First-principles data

Calculations on trigonal bismuth telluroiodide (P3m1, #156) with r²SCAN with spin-orbit coupling yield a CBM Rashba splitting parameter calculated with r²SCAN of 3.15 eV Å, a fraction of the CBM spin texture along a single axis (r2SCAN) of 50 %, a r²SCAN-calculated overall uniaxial share of spin polarisation at the conduction band edge of 50 % and a ΔE_valley (VBM, r2SCAN) of 0.000 meV.